DFT results

crystal & symmetry & system & method & remark & result \\
\hline
yttrium aluminum molybdenum oxide (Y$_{11}$Al$_{20}$MoO$_{48}$) & F222 & - & r²SCAN0 & - & formation energy -3.6 eV atom⁻¹ \\
Ba$_4$(CN$_2$)N$_2$ & Pnma & Li$_\text{i}$ & r2SCAN & may include the filling of a band & insertion voltage V$_{ins}$ (one Li atom added) -1.09 V \\